Calculations on a Br-on-S substitution (Br$_\text{S}$) (next to 6 Pb) in Pb$_3$S$_2$Se$_3$Sn$_2$ in R3m (25% Br substitution) with DFT (r2SCAN) yield a cell parameter a of 4.271 angstrom, a c lattice constant of 53.90 angstrom, an average nearest-neighbor distance at the 6-coordinate dopant site of 3.331 angstrom and a relative variation of the volume per atom of 3.344 %.
Calculations on As$_3$In$_5$N$_2$ in Cm with HISS yield a mean density of states in a window of roughly ±0.4 eV centred on E$_F$ of 0.018 states/eV per atom.
Calculations on the neutral N vacancy (V$_\text{N}$) (4-fold site) in NNi$_3$Pd in Cm (calculated in a cell of 30 atoms) with hybrid DFT (HSE06) (remark: doubtful: the average over energy may be far from the value at the Fermi level itself, and can even change the other way) yield a mean density of states in a window of roughly ±0.4 eV centred on E$_F$ of 0.497 states/eV per atom.
Calculations on O substituting for Se in 2H-NbSe2 in P63/mmc (1 in 16) with SevenNet-l3i5 (machine-learned potential) (remark: doubtful: it includes the strain energy of another functional's geometry) yield a substitution energy E$_{sub}$ of -1.95 eV.
Calculations on a neutral O interstitial (O$_\text{i}$) in Cu$_7$LaO$_{12}$ in Im$\bar{3}$ (40 atoms per supercell, pure elements as reference) with DFT-PBEsol yield a formation energy E$_f$ of 2.31 eV.
With B3LYP, we obtain for a neutral Y vacancy (site 1 of 3) in Y6ScAlN8 in R-3m (48-atom cell) (remark: doubtful: the moment doesn't fit the electron count, so bands are partly filled on this k-mesh) a calculated maximum gap around the Fermi energy of 1.364 eV, a calculated energy separation between the highest filled and lowest empty states of 0.000 eV, a total spin magnetic moment of the cell of 2.5 Bohr magnetons and a highest spin moment of any atom of 0.429 Bohr magnetons.
With DFT (r2SCAN), we obtain for a B-on-N substitution (B$_\text{N}$) (site 1 of 5) in Cr$_2$N$_5$TiW$_2$ in P3m1 (1 out of 20) (remark: doubtful: it includes the strain energy of another functional's geometry) a substitution energy E$_{sub}$ of -1.91 eV.
With DFT-PBEsol, we obtain for the neutral Se vacancy (V$_\text{Se}$) in CdHgSe$_4$Zn$_2$ in P$\bar{4}$2m (calculated in a cell of 32 atoms) an average outward displacement of the defect's nearest neighbors of -0.138 angstrom and a largest displacement of a host atom of 1.217 angstrom.
With PET-MAD-S 1.6 (machine-learned potential), we obtain for the (100) surface of Pd5Ag4 in I4/mmm (8.4 Å film) a surface energy γ of 1.53 J m⁻².
Calculations on a Nb-on-Te substitution (Nb$_\text{Te}$) in potassium thiotellurite in P2$_1$/c (1 out of 4) with DFT-PBEsol yield a substitution energy E$_{sub}$ of -2.45 eV.
With PET-OMat-S (machine-learned potential), we obtain for a Ga-on-Sn substitution (Ga$_\text{Sn}$) in Se$_4$SnZr in I$\bar{4}$ (1 out of 5) (remark: doubtful: it relaxed to a cell whose proportions differ from the given one's by over 8%) a substitution energy E$_{sub}$ of 0.10 eV.
With DFT (r2SCAN), we obtain for a Te-on-P substitution (Te$_\text{P}$) (site 1 of 2) in As$_2$In$_3$P in Pm (1 out of 4) a cell parameter a of 7.517 angstrom, a cell length b of 4.334 angstrom, a c lattice constant of 10.58 angstrom, an average nearest-neighbor distance at the 4-coordinate dopant site of 2.889 angstrom and a relative variation of the volume per atom of 4.296 %.
With hybrid DFT (HSE06), we obtain for the (010) surface of Ca2AlSi in Amm2 (15.5 Å film) (remark: doubtful: it includes the strain energy of another functional's geometry) a surface energy γ of 0.94 J m⁻².
With DFT (r2SCAN), we obtain for the (100) surface of LaPtGe3 in P2/m (12.7 Å film) a work function Φ of 4.14 eV.
Calculations on the (110) surface of CsCl-type CaHg (15.8 Å slab) with DFT (r2SCAN) yield a work function Φ of 3.20 eV.
With HISS, we obtain for CaSr$_5$ in Pmmn a calculated band-gap energy of 0.00 eV.
With hybrid DFT (HSE06), we obtain for neutral O in an interstitial position (O$_\text{i}$) in Cs$_2$Se$_3$Zr in Cmcm (24 atoms per supercell, pure elements as reference) a formation energy E$_f$ of -1.13 eV.
With rVV10, we obtain for an I-on-Te substitution (I$_\text{Te}$) (site 1 of 3) in Pt$_2$Se$_3$Te$_3$Ti in P3m1 (1 out of 12) (remark: doubtful) a highest spin moment of any atom of 0.374 Bohr magnetons.
With MACE-MPA-0 (machine-learned potential), we obtain for Ba$_2$O$_6$TaZr in Fm$\bar{3}$m an average volume per atom of 14.8 Å³/atom.
With r2SCAN+rVV10, we obtain for the (100) surface of BaCo$_2$Ga$_5$ in Immm (4.0 Å slab) a work function Φ of 2.97 eV.
With hybrid DFT (HSE06), we obtain for MoNiP in Pnma a mean density of states in a window of roughly ±0.4 eV centred on E$_F$ of 0.467 states/eV per atom.
Calculations on the (100) surface of S$_2$Te$_3$Zn$_5$ in I$\bar{4}$m2 (6.2 Å slab) with PET-OMat-S (machine-learned potential) (remark: doubtful: the cells may differ in a second way, such as a distortion that only some of them made, so their differences needn't come from the stated change) yield a surface energy γ of 0.28 J m⁻².
With GAM, we obtain for C$_4$Hf$_5$N in C2/m a mean density of states in a window of roughly ±0.2 eV centred on E$_F$ of 0.160 states/eV per atom.
Calculations on In3P2As in P63mc with hybrid DFT (HSE06) yield an average volume per atom of 26.6 Å³/atom.